Compound; Symmetry; Case; Theory; Remark; Defect formation energy [eV]
GaIn2P3; P3m1; neutral missing Ga atom (V_{Ga}), vs. pure elements, 24 atoms/cell; PET-OMat-S+D3(BJ) (machine-learned potential); -; 4.14
CuAu-ordered GaInSb2; P-4m2; neutral interstitial Li (Li_{i}), vs. pure elements, 32 atoms/cell; DFT (LDA); doubtful; -0.30
Sc5YN6; P-3m1; neutral missing Sc atom (V_{Sc}) (site 3 of 3), vs. pure elements, 36 atoms/cell; PET-OMAD-S (machine-learned potential); -; 9.73
SiO2; C2; neutral missing O atom (V_{O}) (site 4 of 5), 36-atom supercell, O-rich conditions; DFT-PBEsol; -; 5.82